According to HSE06 with independent particles, at 589 nm, Mg3N2 (Ia-3) (wavelength: 589) has a real part of the refractive index at 589 nm from HSE06 bands (provided the direct gap exceeds the photon energy) of 2.20 and a Δn at 589 nm (HSE06 bands, for hν < direct Eg) of 0.000. According to HSE06 with independent particles, at 589 nm, CdCN2 (P63/mmc) (wavelength: 589) has a real part of the refractive index at 589 nm from HSE06 bands (provided the direct gap exceeds the photon energy) of 2.04 and a Δn at 589 nm (HSE06 bands, for hν < direct Eg) of 0.718.